| Compound | Case | Functional | Remark | Result |
|---|---|---|---|---|
| amorphous-phase InGaZnO4 | O atom (bonded to 3 In and 1 Ga; 2.88 Å from the defect) at an O vacancy (charge +2; the missing O was bonded to 3 In and 1 Ga; nearest metals Ga at 2.2 Å, In at 2.2 Å, In at 2.3 Å, In at 2.6 Å and Ga at 3.4 Å) | r²SCAN | not checked against measurements; a learned potential made the glass; without the cell's charged background, about 0.2 eV higher per unit of positive charge; with the core hole its sign may differ | initial-state O 1s binding-energy shift (relative to its element's mean in the defect-free film) 0.03 eV; initial-state O 1s binding-energy shift (relative to the same atom without the defect) 0.21 eV |
| thermal ALD of Ru on Ru(0001) from Ru(cymene)(tmm), then O2, then H2 | doses: 10 Pa for 2 s then 100 Pa for 10 s then 100 Pa for 10 s, with 5 s purges, cymene: p-cymene, tmm: trimethylenemethane | a mean-field microkinetic model on rev-vdW-DF2 (worse than guessing on published processes) | this model missed its lab check; the model has no sink for the precursor's carbon, so any that stays limits growth; no sign that the precursor is stable; rests on which adsorbates are assumed to crowd each other; the precursor may go on decomposing, so the real window may end far lower; the film may be impure | highest temperature of the ALD window (scanned from 50 to 400 °C) 400 °C |
| α-cristobalite SiO2(101) with 4.9 single silanols per nm² | reaction O-Hf(NEt2)3* + H2O + H2O → O-Hf(NEt2)2(OH)* + HNEt2 + H2O (co-reactant's ligand exchange; following O-H* + Hf(NEt2)4 → O-Hf(NEt2)3* + HNEt2; the grafted Hf is bonded to one O and one OH of the surface), 1.63 nm² cell | transition-state theory on rev-vdW-DF2//r2SCAN+rVV10 | r2SCAN+rVV10 missed its lab check on barriers; a barrierless path may exist; a higher saddle may lie on the way; a lower path may exist | log10 of the rate constant of crossing the barrier in s⁻¹ (from the adsorbed state, 100 °C) 6.6; log10 of the rate constant of crossing the barrier in s⁻¹ (from the adsorbed state, 200 °C) 7.6; log10 of the rate constant of crossing the barrier in s⁻¹ (from the adsorbed state, 300 °C) 8.3; log10 of the rate constant of crossing the barrier in s⁻¹ (from the adsorbed state, 400 °C) 8.8 |
| single Pd adatom on Si(111), with one CH3 on each top Si atom | unreacted with the surface | r2SCAN+rVV10 | this method missed its lab check; may include a change of the surface itself; an atom lies within the surface; a lower structure may have been missed | binding energy against the free atom (positive if bound) 3.55 eV |
| chlorinated monoclinic HfO2(-111), with 9.2 Cl per nm² | reaction HfBr2* + 2 Cl* → Hf vacancy + HfCl2Br2(g) at a top Hf atom (originally bonded to 4 O and 3 Cl), 1.31 nm² cell | rev-vdW-DF2//r2SCAN+rVV10 | not checked against measurements; includes the strain of a crowded layer; may include a rearrangement of the surface | desorption energy of the etch product 1.14 eV |
| a-Si3N4 surface bearing 4.3 NH2 groups and 4.3 NH groups per nm² | triethylaluminium adsorbed, 1.16 nm² cell | r2SCAN+rVV10 | one patch of a glass that a learned potential made; the slab has a lower form | change in the cell's dipole moment on adsorption (positive if its positive end points outward) -0.69 e Å; zero-point correction to the adsorption energy 0.08 eV; harmonic entropy of adsorption (250 °C, 1 bar) -219 J/(mol K) |
| Mg substituting for one Cu atom in the first layer of the Cu(110) surface | - | rev-vdW-DF2 | - | height of Mg above the clean surface's top atoms 0.40 Å; displacement of Mg from the lattice site 0.40 Å; distance from Mg to the nearest Cu 2.63 Å; Bader charge of Mg 1.30 e; largest displacement of a host atom 0.05 Å |
| bare Mo(110) surface | reaction MoO2Cl2 → MoO2Cl2* (between the inhibitors) at a full inhibitor layer of pivalic acid (bound by tBuCOOH → C5H9O* + O* + ½ H2; 2.6 per nm²), 1.54 nm² cell, gas at 10 Pa | transition-state theory on rev-vdW-DF2//r2SCAN+rVV10 | not checked against measurements; from a constrained structure, not a true saddle; the inhibitors move aside, over an unknown barrier; the top may be a constrained point on the way into the layer; with estimated vibrations | log10 of the net rate per site in s⁻¹, ignoring competing reactions (250 °C) -2.3; log10 of the net rate per site in s⁻¹, ignoring competing reactions (400 °C) -1.9; log10 of the net rate per site in s⁻¹, ignoring competing reactions (550 °C) -3.0 |